Simulation summary

B3Hf2Sb in C2/m, without spin polarization by r2SCAN+rVV10 => E_form -0.9 eV atom⁻¹
HfIr4Mg2Zr in P4/mmm by r2SCANh => E_form -1.0 eV atom⁻¹
AlLa3O in Pm-3m by r2SCAN+rVV10 => surface energy of the most stable facet and termination 1.02 J/m2, work function of the most stable termination of the lowest-energy surface 2.55 eV
WSi2P4 in R3m by DFT-r2SCAN => mass density 4.52 g/cm^3, E_compound − E_competing phases -20 meV atom⁻¹, cohesive energy E_c 4.72 eV atom⁻¹
O87Ta16TeW16 in R3m by r2SCAN+rVV10 => E_form -2.6 eV atom⁻¹
ZnMnN2 in P3m1 by DFT-r2SCAN => G 104 GPa, Young's modulus E 269 GPa
Hf3NbO in Pm-3m by DFT-r2SCAN => crystal elongation from the Wulff construction 1, flatness of the minimum-surface-energy crystal shape 1, fraction of the Wulff shape covered by the predominant {hkl} family 34 %, area-averaged γ of the equilibrium crystal shape (ECS) 2.00 J/m2, formation energy E_f of 5 nm NPs -0.813 eV atom⁻¹, sphericity of the Wulff shape 0.96
Ti3Al in I4/mmm by DFT-r2SCAN => maximum local magnetic moment 0.59 Bohr magnetons, magnetization 0.00 T, abs((N_↑ − N_↓)/(N_↑ + N_↓)) at E_F 0.00 %
GaMg8Se12Zn3 in P1, (1 0 0) surface plane by DFT-r2SCAN => E_surf 0.4 J/m2
TaNbNi6 in P-6m2 by DFT-r2SCAN => mass density 10.84 g/cm^3, E_compound − E_competing phases 18 meV atom⁻¹, cohesive energy E_c 5.56 eV atom⁻¹, density of states at the Fermi energy 0.54 per eV per atom
Hf3N4 in Imma by DFT-PBEsol => total magnetic moment per atom 0.0 Bohr magnetons per atom
GeNi4P in Pnma by DFT-r2SCAN => theoretical band-gap energy 0.0 eV
AlCu3O6Sc2 in C2/m by the study of doping limits (r2SCAN, against HSE06's band edges) => p-type doping limit above the VBM -0.80 eV, upper limit of the Fermi level under n-type doping, measured down from the CBM 2.18 eV
Cu2HfI6 in P-3 by r2SCAN+rVV10 => total magnetic moment per atom 0.0 Bohr magnetons per atom
GeSe5Sn2W in Pc by HSE06+D3 => theoretical smallest direct band-gap energy E_g,dir 1.29 eV, theoretical energy gap including spin-orbit interaction 1.21 eV, mass density 7.05 g/cm^3, E_compound − E_competing phases 47 meV atom⁻¹
MnP-type GePt, (0 1 1) surface plane by DFT-r2SCAN (remark: on (011), next to Pt) => r2SCAN activation energy for H2 dissociation from the gas phase 0.64 eV, H2 dissociation TS energy (r2SCAN) 0.64 eV, r2SCAN dissociative adsorption energy of H2 (adjacent fragments) 0.49 eV